Calculated properties

Cs4Au3Ag (Pmm2), neutral Cs vacancy (next to 7 Au), 32-atom cell by r²SCAN => mean radial displacement of the defect's first coordination shell (positive outward) 0.128 Å, maximum host-atom displacement Δr_max 0.386 Å
tolovkite (IrSbS) (P213), F substituting for S, 1 in 8 by DSH (remark: doubtful) => computed widest DOS gap near the Fermi level E_F 0.721 eV, total spin moment per cell 0.250 μ_B, maximum spin magnetic moment on a single atom 0.070 μ_B